rhombohedral barium metatitanate, iridium dopant on a barium site (IrBa)
functional: r2SCAN
remark: this charge state isn't settled
Bader charge of the Ir atom (defect charge +7): 2.18 e